First-principles data

## Co2SbAsS2 (P21), -0.8% biaxial strain in the (001) plane
PBE results
longest distance from As to its first shell of neighbours: 2.397 Å
strain normal to the (001) plane: 0.296 %